At the r²SCAN level, GaN (P63mc) with F on 1.39% of the N sites (6.1×10²⁰ cm⁻³) (periodic array of neutral dopants, at the undoped r2SCAN lattice, site symmetry m) (remark: not checked against measurements; another form is close in energy, and other methods may prefer it) shows an average distance from F to its nearest neighbors of 2.200 angstrom, a shortest nearest-neighbour bond length at the fluorine atom of 1.911 angstrom, a length of the longest bond between fluorine and its nearest neighbours of 2.488 angstrom, a F offset from the regular lattice position of 0.85 angstrom, a mean undoped-host bond length at the substitution site of 1.948 angstrom and an average linear lattice strain if the cell were allowed to relax of 0.121 %.